crystal  symmetry  method  harmonic average of the effective mass of holes over crystal directions [m₀]
VNO₅  P4/nmm, #129  BEEF-vdW  2.495